compound & space group & case & method & result \\
\hline
ordered Mg$_{0.25}$Cd$_{0.5}$Zn$_{0.25}$O & Imma, No. 74 & H interstitial (H$_{\mathrm{i}}$), growth conditions giving the lowest defect formation energy & r2SCAN with HSE06 band edges & formation energy with Fermi level at valence band top (charge +1) -0.73 eV; formation energy with Fermi level at valence band top (charge 0) 1.18 eV \\
Cu2InGaTe4 & I-42m & Cu migration by the vacancy mechanism, charge: 1, path: the easiest & HSE06 on a learned potential's paths & migration barrier 1.04 eV \\
KP & P212121 & neutral P vacancy, site 4a at 0.09 0.58 0.53, P-rich & r2SCAN+rVV10 & unrelaxed formation energy 1.97 eV; change of net moment 1 μB \\
ordered CuGaSe$_{0.5}$S$_{1.5}$ & C2, No. 5 & antisite S on the Se sublattice (S$_{\mathrm{Se}}$), growth conditions giving the lowest defect formation energy & r2SCAN with HSE06 band edges & formation energy with Fermi level at valence band top (charge 0) -0.01 eV \\